At the DFT-r2SCAN level, N diffusion along the Σ13 (510)[001] symmetric tilt grain boundary in bcc Mo (remark: this method missed its lab check) shows an energy of the substitutional N above the most stable state of N there of 1.16 eV and an energy of the interstitial N above the most stable state of N there of 0.00 eV.